Simulation summary

crystal; space group; case; theory; remark; electron affinity [eV]
GST124; No. 160; ultrathin sheet, 1-layer slab; rev-vdW-DF2; doubtful; 4.93